First-principles data

According to r2SCAN meta-GGA, CdCoCr4S8 (F-43m) has a volume of 18 Å³/atom.
According to r2SCAN+rVV10, PdGaS3 (Pnnm) has a volume of 22 Å³/atom.